Simulation summary

Within r2SCAN+rVV10, the band of the O-H stretch of hydrogen-bonded OH bonded to Ga and In (one mode per cell) at the reacting site before the step O-H* + O-SiH2(NHtBu)* → (O)2SiH2* + tBuNH2 (earlier: SiH2(NHtBu)2 binds at O-H and loses NHtBu as tBuNH2) on amorphous InGaZnO₄ surface model (OH coverage = 6.9 nm⁻²) (1.2 nm² cell) (remark: such values missed their lab check in r2SCAN+rVV10; one small patch, and a learned potential made the glass) is found to have an ω_harm of 3205 cm-1 and a harmonic frequency ω of the deuterated analog (D for H) of 2339 cm-1.
The band of the Si-O stretch of OH bonded to Si (mixed with the bend of OH bonded to Si; motion of the slab's own bonds; the higher in wavenumber of 2 such; one mode per cell) at the reacting site before the step O-SiMe3* + SiH2(NEt2)2 → O-SiH2(NEt2)* + SiMe3(NEt2) (earlier: SiMe3(NMe2) binds at O-H and loses NMe2 as HNMe2) on SiO₂(101) (α-cristobalite, 4.9 single silanols/nm²) (1.6 nm² cell) was studied in PBEsol (remark: such values missed their lab check in r2SCAN+rVV10), where its ω_harm equals 928 cm-1.
The B_Ga-As_N associate in wurtzite gallium nitride (charge +1, Cs symmetry, local vibrational mode: the highest of 7) was studied in RPBE at r2SCAN's lattice, where its harmonic vibrational wavenumber equals 830 cm-1.
Within r2SCAN, the Cᵢ-Cᵢ associate in carbon [No. 227] (charge -1, C1 symmetry, local vibrational mode: the 6th highest of 9 found about its light atoms) is found to have a harmonic vibrational wavenumber of 1459 cm-1 and a wavenumber ν̃ in the harmonic approximation with both defect C atoms labelled with C-13 instead of C-12 of 1456 cm-1.
The band of the O-H stretch of hydrogen-bonded OH bonded to two Hf (2 modes per cell) at the reacting site before the step O-H* + MoF6 → O-MoF5* + HF on hydroxylated (1̄11) surface of monoclinic HfO₂ with 2.3 terminal OH/nm² and 2.3 bridging OH/nm² (1.3 nm² cell) was studied in rev-vdW-DF2 (remark: such values missed their lab check in r2SCAN+rVV10; other bonds also changed, which the equation doesn't show), where its ω_harm (intensity-weighted mean) equals 2947 cm-1.
The Te_As-C_As associate in zinc-blende gallium arsenide (charge 0, Cs symmetry, local vibrational mode: the 3rd highest of 3, mainly a stretch of Ga-C) was studied in PBEsol at r2SCAN's lattice, where its vibrational wavenumber in the harmonic approximation using a cell with 64 sites and a single k point equals 543 cm-1.
Within r2SCAN+rVV10, the band of the skeletal bend at CH bonded to two C and Ir (mixed with the skeletal bend at Ir bonded to two C and 9 Ir; bend of CH bonded to two C and Ir; the highest in wavenumber of 3 such; 2 modes per cell) at the reacting site before the step C5H5* + H* → CpH (earlier: CpH dissociates at a bond to H) on adsorbate-free Ir(111) (1.0 nm² cell) (remark: such values missed their lab check in r2SCAN+rVV10) is found to have an ω_harm (intensity-weighted mean) of 778 cm-1.
Within r2SCAN+rVV10, the band of the O-H stretch of hydrogen-bonded OH bonded to Si (9 modes per cell) at the reacting site before the step O-H* + MoO2Cl2 → O-MoO2Cl* + HCl on 4H-SiC(0001) with 1 ML of OH atop the surface Si atoms (1.0 nm² cell) (remark: an idealized termination) is found to have an ω_harm (intensity-weighted mean) of 3643 cm-1 and a harmonic frequency ω of the deuterated analog (D for H) of 2652 cm-1.
The band of the antisymmetric N-H stretch of weakly hydrogen-bonded NH2 bonded to Si (2 modes per cell) at the reacting site after the step N-H* + Mo(NtBu)2(NMe2)2 → N-Mo(NtBu)2(NMe2)* + HNMe2 on (0001) surface of β-Si₃N₄ bearing 6.0 NH₂ and 6.0 NH per square nanometer (1.5 nm² cell) was studied in PBEsol (remark: such values missed their lab check in r2SCAN+rVV10; the product may have lower forms), where its ω_harm (intensity-weighted mean) equals 3495 cm-1.
Be on Ga's site next to F on O's site in β-Ga2O3 [C2/m] (charge 0, at a 4-fold site of Ga and a 3-fold site of O, Cs symmetry, local vibrational mode: the highest of 2) was studied in PBEsol at r2SCAN's lattice (remark: its lab check passed, but had no case like this), where its harmonic vibrational wavenumber equals 897 cm-1.
The band of the C-H stretch of CH3 bonded to Si (the lower in wavenumber of 2 such; one mode per cell) at the reacting site after the step SiMe3Cl → SiMe3* + Cl* on bare α-Al2O3(0001) (1.4 nm² cell) was studied in rev-vdW-DF2 (remark: such values missed their lab check in r2SCAN+rVV10; other bonds also changed, which the equation doesn't show; the product may have lower forms), where its ω_harm equals 2768 cm-1.
A loss peak (mostly the umbrella of CH3 bonded to C; the lower in wavenumber of 2 such) in the infrared difference spectrum (after less before, reacting groups only, field normal to the surface, 20 cm-1 line width) of the step Et* + H* → C2H6 (earlier: C2H6 dissociates at a bond to H) on bare Mo(110) (1.1 nm² cell) was studied in r2SCAN+rVV10 (remark: such values missed their lab check in r2SCAN+rVV10; the product may have lower forms), where its ω_harm equals 1419 cm-1.
The band of the antisymmetric deformation of CH3 bonded to C (mixed with the C-O stretch of O bonded to C and Ir; 9 modes per cell) at the reacting site after the step Si-H* + Ir(acac)3 → Si-Ir(acac)2* + Hacac on Si(100)-(2×1), with one H on each dimer atom (1.2 nm² cell) was studied in PBEsol (remark: the product may have lower forms), where its ω_harm (intensity-weighted mean) equals 1394 cm-1.
The Si_Zr-Ga_Zr associate in baddeleyite (zirconia) (charge -1, C1 symmetry, local vibrational mode: the 2nd highest of 3) was studied in RPBE at r2SCAN's lattice (remark: its lab check passed, but had no case like this), where its harmonic vibrational wavenumber equals 840 cm-1.
The Zr_La-Si_La associate in hexagonal lanthanum oxide [No. 164] (charge +2, C1 but nearly Cs symmetry, local vibrational mode: the 4th highest of 4 found about its light atoms) was studied in r2SCAN (remark: its lab check passed, but had no case like this), where its harmonic vibrational wavenumber equals 776 cm-1 and its wavenumber ν̃ in the harmonic approximation (Si-30 replacing Si-28 on the defect's Si site) equals 769 cm-1.
Within HSE06 at r2SCAN's lattice, Oᵢ in zinc-blende indium phosphide (charge 0, C1 but nearly Cs symmetry, local vibrational mode: the 2nd highest of 5 found about its light atoms) (remark: the defect has a further local mode, which wasn't calculated) is found to have a vibrational wavenumber in the harmonic approximation using a cell with 64 sites and a single k point of 397 cm-1.
F on O's site next to interstitial H in α-SnO [P4/nmm] (charge 0, C2 but nearly C2v symmetry, local vibrational mode: the 2nd highest of 3) was studied in RPBE at r2SCAN's lattice, where its harmonic vibrational wavenumber equals 704 cm-1.
Within RPBE, the Ga_Ge-C_Ge associate in alpha-germanium (at the measured lattice, charge -1, C3v symmetry, local vibrational mode: the highest of 2, 2-fold degenerate) is found to have a vibrational wavenumber in the harmonic approximation using a cell with 64 sites and a single k point of 537 cm-1.
Within r2SCAN+rVV10, the band of the antisymmetric C-H stretch of CH3 bonded to Al (2 modes per cell) at the reacting site before the step AlMe2* → AlMe* + Me* (earlier: AlMe3 monomer dissociates at its bond to Me) on adsorbate-free Ru(0001) (1.0 nm² cell) (remark: such values missed their lab check in r2SCAN+rVV10; one Me had left the Al atom beforehand, which the equation doesn't show; other bonds also changed, which the equation doesn't show) is found to have an ω_harm (intensity-weighted mean) of 3091 cm-1, a Morse-corrected vibrational frequency of 2963 cm-1 and a harmonic frequency ω of the deuterated analog (D for H) of 2286 cm-1.
Within RPBE at r2SCAN's lattice, the v_Si-C_Si associate in zinc-blende Si₀.₅Ge₀.₅ [No. 216] (an ordered alloy, charge +1, Cs symmetry, local vibrational mode: the highest of 3) (remark: the cell may be too small; may depend on the cell's size and k-points) is found to have a harmonic vibrational wavenumber of 529 cm-1.
Within HSE06 at r2SCAN's lattice, the Sc_Mg-B_Mg associate in magnesium oxide [No. 225] (charge +1, Cs symmetry, local vibrational mode: the 2nd highest of 3) (remark: its lab check passed, but had no case like this) is found to have a harmonic vibrational wavenumber of 807 cm-1.
The Oᵢ-Hᵢ associate in cubic yttrium oxide [No. 206] (charge -1, C1 symmetry, local vibrational mode: the 3rd highest of 5, a bend or wag of H across its bond to O) was studied in PBEsol at r2SCAN's lattice, where its harmonic vibrational wavenumber equals 828 cm-1.
P_Ge in α-quartz germanium dioxide [No. 152] (charge +1, C2 symmetry, local vibrational mode: the 3rd highest of 9) was studied in HSE06 at r2SCAN's lattice (remark: its lab check passed, but had no case like this), where its harmonic vibrational wavenumber equals 1100 cm-1.
Within PBEsol at r2SCAN's lattice, C on N's site next to interstitial H in wurtzite AlN [P63mc] (charge +4, C1 symmetry, local vibrational mode: the 2nd highest of 4, a bend or wag of H across its bond to C) (remark: the structure may be metastable in r2SCAN) is found to have a harmonic vibrational wavenumber of 1289 cm-1.